DFT results

1. Ag diffusion along the (10-12)[1-210] symmetric tilt grain boundary in hcp Ru: RPBE (remark: the same calculation in r2SCAN missed its lab check) E$_m$(Ag_Ru–V_Ru) along [1$\bar{2}$10] 2.43 eV, E$_m$(Ag_Ru–V_Ru) along [10$\bar{1}$$\bar{1}$] 3.08 eV